Calculated properties

Within MACE-MPA-0 (machine-learned potential), the (100) surface plane of AlPS4 in I-4, #82 (8.3-Å-thick slab) is found to have a surface energy of 0.30 J/m2.

The (100) surface of ZrVP in Pnma (13.1 Å film) was studied in PET-MAD-S 1.6 (machine-learned potential), where its surface energy equals 2.48 J/m2.